Calculated properties

## YZnSn2 [P4/nmm], (001)-plane biaxial strain: +1%, cell clamped out of plane
DFT (r2SCAN) results
average nearest-neighbor distance ⟨d_NN⟩: 2.968 Å
minimum first-shell distance around Sn: 2.798 Å
longest Sn–neighbour distance in the first coordination sphere: 3.315 Å

## WRu [Pmma], constrained to the WPt lattice
DFT (PBEsol) results
average nearest-neighbor distance ⟨d_NN⟩: 2.714 Å
mean distance between the ruthenium site and the 12 closest atoms: 2.776 Å

## TiNbP2 [P-3m1], constrained to the TiWP2 lattice
DFT (r2SCAN) results
average nearest-neighbor distance ⟨d_NN⟩: 2.462 Å
mean distance between the niobium site and the 6 closest atoms: 2.503 Å

## CuAl7 [Fmmm], constrained to the AgAl7 lattice
DFT (r2SCAN) results
average nearest-neighbor distance ⟨d_NN⟩: 2.796 Å
mean distance between the copper site and the 12 closest atoms: 2.824 Å

## GeSiC2 [R3m], constrained to the TiSiC2 lattice
DFT (r2SCAN) results
average nearest-neighbor distance ⟨d_NN⟩: 1.944 Å
mean distance between the germanium site and the 4 closest atoms: 1.998 Å

## Pt3In4 [R-3m], constrained to the Rh3In4 lattice
DFT (r2SCAN) results
average nearest-neighbor distance ⟨d_NN⟩: 2.694 Å
mean radius of the first coordination shell around the platinum site: 2.904 Å

## AcSBr [P4/nmm], uniaxially strained by +2.4% along [001], zero transverse strain
DFT (r2SCAN) results
average nearest-neighbor distance ⟨d_NN⟩: 3.122 Å
minimum first-shell distance around S: 2.983 Å
longest S–neighbour distance in the first coordination sphere: 2.983 Å

## NaAlPb2O6 [R3], constrained to the NaFePb2O6 lattice
DFT (r2SCAN) results
average nearest-neighbor distance ⟨d_NN⟩: 2.030 Å
mean distance between the aluminum site and the 6 closest atoms: 1.957 Å

## HfPt2Au [I4/mmm], (001)-plane biaxial strain: +1%, cell clamped out of plane
DFT (r2SCAN) results
average nearest-neighbor distance ⟨d_NN⟩: 2.877 Å
minimum first-shell distance around Au: 2.877 Å
longest Au–neighbour distance in the first coordination sphere: 2.904 Å

## Mg3BN3 [P4/mmm], uniaxially strained by +2.4% along [001], zero transverse strain
DFT (r2SCAN) results
average nearest-neighbor distance ⟨d_NN⟩: 1.772 Å
minimum first-shell distance around N: 1.345 Å
longest N–neighbour distance in the first coordination sphere: 2.181 Å

## KSc2NbO6 [C2/m], constrained to the KY2NbO6 lattice
DFT (r2SCAN) results
average nearest-neighbor distance ⟨d_NN⟩: 2.061 Å
mean radius of the first coordination shell around the scandium site: 2.348 Å

## Zr4Zn3In [P4/mmm], constrained to the Zr4Au3In lattice
DFT (PBEsol) results
average nearest-neighbor distance ⟨d_NN⟩: 2.963 Å
mean distance between the zinc site and the 12 closest atoms: 3.002 Å

## PdAuZn [I4mm], (001)-plane biaxial strain: +2.25%, cell clamped out of plane
DFT (r2SCAN) results
average nearest-neighbor distance ⟨d_NN⟩: 2.659 Å
minimum first-shell distance around Pd: 2.614 Å
longest Pd–neighbour distance in the first coordination sphere: 3.011 Å

## RuIn3 [P42/mnm], strained +1.2% in shear between [001] and [110]
DFT (r2SCAN) results
average nearest-neighbor distance ⟨d_NN⟩: 2.669 Å
minimum first-shell distance around Ru: 2.652 Å
longest Ru–neighbour distance in the first coordination sphere: 3.099 Å

## Hf3ZrN4 [Pmm2], constrained to the Hf3TiN4 lattice
DFT (r2SCAN) results
average nearest-neighbor distance ⟨d_NN⟩: 2.226 Å
mean distance between the zirconium site and the 6 closest atoms: 2.249 Å

## ScBiSb2Se2Te4 [Pm], (010)-plane biaxial strain: +1.5%, cell clamped out of plane
r2SCAN+D3(BJ) results
average nearest-neighbor distance ⟨d_NN⟩: 2.855 Å
minimum first-shell distance around Bi: 2.976 Å
longest Bi–neighbour distance in the first coordination sphere: 3.274 Å

## PtZn2Si [P63/mmc], constrained to the PtZn2Al lattice
DFT (r2SCAN) results
average nearest-neighbor distance ⟨d_NN⟩: 2.536 Å
mean distance between the silicon site and the 3 closest atoms: 2.435 Å

## In2Ga3P3As2 [R3m], +1.5% biaxial strain in the (11-20) plane, other dimensions held
DFT (r2SCAN) results
average nearest-neighbor distance ⟨d_NN⟩: 2.454 Å
minimum first-shell distance around As: 2.467 Å
longest As–neighbour distance in the first coordination sphere: 2.674 Å

## Cs2Sn2Cl5I [Amm2], +2% biaxial strain in the (001) plane, other dimensions held
hybrid DFT (HSE06) results
average nearest-neighbor distance ⟨d_NN⟩: 2.928 Å
minimum first-shell distance around Cs: 3.605 Å
longest Cs–neighbour distance in the first coordination sphere: 3.987 Å

## orthorhombic BaTiO3, strained +2.25% in shear between [100] and [001]
DFT (r2SCAN) results
average nearest-neighbor distance ⟨d_NN⟩: 2.048 Å
minimum first-shell distance around Ba: 2.769 Å
longest Ba–neighbour distance in the first coordination sphere: 2.981 Å

## YInSc2Al2N6 [Cm], +1.5% shear strain between [001] and [010]
DFT (r2SCAN) results
average nearest-neighbor distance ⟨d_NN⟩: 2.135 Å
minimum first-shell distance around In: 2.252 Å
longest In–neighbour distance in the first coordination sphere: 2.382 Å

## InAlTe3 [P21/m], +2.4% shear strain between [010] and [001]
HSE06+D3 results
average nearest-neighbor distance ⟨d_NN⟩: 2.687 Å
minimum first-shell distance around Al: 2.542 Å
longest Al–neighbour distance in the first coordination sphere: 2.677 Å

## Mg2Cd3O5 [I4/mmm], constrained to the Mg2Zn3O5 lattice
DFT (r2SCAN) results
average nearest-neighbor distance ⟨d_NN⟩: 2.061 Å
mean distance between the cadmium site and the 6 closest atoms: 2.153 Å

## TaZrMn4 [F-43m], constrained to the HfZrMn4 lattice
DFT (PBEsol) results
average nearest-neighbor distance ⟨d_NN⟩: 2.578 Å
mean distance between the tantalum site and the 16 closest atoms: 2.894 Å

## IrPd3Cu4 [P4/mmm], on the lattice of IrPd3Zn4
DFT (r2SCAN) results
average nearest-neighbor distance ⟨d_NN⟩: 2.611 Å
mean radius of the first coordination shell around the copper site: 2.725 Å

## Ga2CS [P-4m2]
DFT (r2SCAN) results
remark: doubtful: two programs disagree under PBEsol
average nearest-neighbor distance ⟨d_NN⟩: 2.097 Å
a: 3.493 Å
unit-cell parameter c: 5.180 Å
mean distance between the gallium site and the 2 closest atoms: 2.005 Å

## BaNi2Pb2O7 [I4/mmm], constrained to the BaNi2Sn2O7 lattice
DFT (r2SCAN) results
average nearest-neighbor distance ⟨d_NN⟩: 2.146 Å
mean distance between the lead site and the 6 closest atoms: 2.085 Å

## Ag3Al [Pm-3m], constrained to the Ag3In lattice
DFT (r2SCAN) results
average nearest-neighbor distance ⟨d_NN⟩: 2.962 Å
mean distance between the aluminum site and the 12 closest atoms: 2.962 Å

## TiZnIn2 [P4/mmm], constrained to the ScZnIn2 lattice
DFT (r2SCAN) results
average nearest-neighbor distance ⟨d_NN⟩: 3.052 Å
mean distance between the titanium site and the 12 closest atoms: 3.060 Å

## Al3PSb2 [P3m1], constrained to the Ga3PSb2 lattice
DFT (r2SCAN) results
average nearest-neighbor distance ⟨d_NN⟩: 2.518 Å
mean distance between the aluminum site and the 4 closest atoms: 2.565 Å

## SrMoO4 [I41/amd], on the lattice of BaMoO4
DFT (r2SCAN) results
average nearest-neighbor distance ⟨d_NN⟩: 1.933 Å
mean distance between the strontium site and the 8 closest atoms: 2.768 Å

## SrIrNiP2 [I-4m2], on the lattice of CaIrNiP2
DFT (PBEsol) results
average nearest-neighbor distance ⟨d_NN⟩: 2.454 Å
mean distance between the strontium site and the 16 closest atoms: 3.053 Å